With ωB97M-V//ωB97X-D3(BJ), we obtain for the gas-phase dissociative electron attachment e⁻ + Se(OH)(OiPr) → Se(OiPr) + OH⁻ (remark: not checked against measurements) a 0 K thermochemical threshold energy of 1.12 eV.